Calculated properties

| crystal | symmetry | theory | result |
|---|---|---|---|
| CaGaRh$_{2}$Si | I4mm, tetragonal | r²SCAN | 4d orbital population per Rh atom (occupied states) 8.5; occupied Rh 4d band center relative to the Fermi level -2.82 eV; 4s orbital population per Ga atom (occupied states) 1.3; occupied Ga 4s band center relative to the Fermi level -6.68 eV; 4p orbital population per Ga atom (occupied states) 2.4; occupied Ga 4p band center relative to the Fermi level -2.93 eV |
| Ga$_{2}$MgRh$_{2}$Zn$_{2}$ | R$\bar{3}$m, rhombohedral | r²SCAN | 4p orbital population per Ga atom (occupied states) 2.7; occupied Ga 4p band center relative to the Fermi level -3.69 eV |
| CsIr2As2 | I4/mmm | r²SCAN | 5p orbital population per Cs atom (occupied states) 5.9; occupied Cs 5p band center relative to the Fermi level -10.23 eV; 5d orbital population per Ir atom (occupied states) 7.9; occupied Ir 5d band center relative to the Fermi level -3.67 eV; 4s orbital population per As atom (occupied states) 1.7; occupied As 4s band center relative to the Fermi level -12.17 eV |
| Eu$_{2}$HN | R$\bar{3}$m, rhombohedral | r²SCAN | 1s orbital population per H atom (occupied states) 1.2; occupied H 1s band center relative to the Fermi level -4.61 eV |
| C9H12N2O5 | C2 | r²SCAN+rVV10 | 2p orbital population per C atom (occupied states) 2.5; occupied C 2p band center relative to the valence band maximum -5.79 eV; 1s orbital population per H atom (occupied states) 0.6; occupied H 1s band center relative to the valence band maximum -6.61 eV; 2p orbital population per O atom (occupied states) 4.7; occupied O 2p band center relative to the valence band maximum -4.27 eV |
| CoIr$_{3}$Si$_{4}$Zr$_{2}$ | P$\bar{4}$m2, tetragonal | r²SCAN | 3p orbital population per Si atom (occupied states) 2.9; occupied Si 3p band center relative to the Fermi level -4.36 eV |
| Pd$_{4}$Pt$_{4}$V | I4/mmm, tetragonal | r²SCAN | 3d orbital population per V atom (occupied states) 3.7; occupied V 3d band center relative to the Fermi level -2.69 eV; 4d orbital population per Pd atom (occupied states) 9.2; occupied Pd 4d band center relative to the Fermi level -3.00 eV; 5d orbital population per Pt atom (occupied states) 8.9; occupied Pt 5d band center relative to the Fermi level -3.50 eV |
| GeLa$_{2}$Pd$_{6}$ | C2/m, monoclinic | r²SCAN | 5d orbital population per La atom (occupied states) 2.0; occupied La 5d band center relative to the Fermi level -2.97 eV; 4f orbital population per La atom (occupied states) 0.2; occupied La 4f band center relative to the Fermi level -2.56 eV; 4d orbital population per Pd atom (occupied states) 9.3; occupied Pd 4d band center relative to the Fermi level -3.19 eV |
| Cu$_{4}$PtY$_{5}$ | P4/mmm, tetragonal | r²SCAN | 4d orbital population per Y atom (occupied states) 2.2; occupied Y 4d band center relative to the Fermi level -2.15 eV; 5d orbital population per Pt atom (occupied states) 9.0; occupied Pt 5d band center relative to the Fermi level -3.56 eV; 3d orbital population per Cu atom (occupied states) 9.7; occupied Cu 3d band center relative to the Fermi level -3.12 eV |
| MoNi$_{3}$ | Pmmn, orthorhombic | r²SCAN | 4d orbital population per Mo atom (occupied states) 5.4; occupied Mo 4d band center relative to the Fermi level -3.43 eV; 3d orbital population per Ni atom (occupied states) 8.8; occupied Ni 3d band center relative to the Fermi level -2.37 eV |
| ZrAu2Zn | Pmmn | r²SCAN | 4d orbital population per Zr atom (occupied states) 3.4; occupied Zr 4d band center relative to the Fermi level -2.74 eV; 5d orbital population per Au atom (occupied states) 9.6; occupied Au 5d band center relative to the Fermi level -5.16 eV; 3d orbital population per Zn atom (occupied states) 10; occupied Zn 3d band center relative to the Fermi level -7.55 eV |
| B$_{6}$C$_{3}$Ce$_{2}$Sc | P6/mmm, hexagonal | r²SCAN | 2p orbital population per B atom (occupied states) 2.4; occupied B 2p band center relative to the Fermi level -4.69 eV; 2p orbital population per C atom (occupied states) 3.1; occupied C 2p band center relative to the Fermi level -4.65 eV |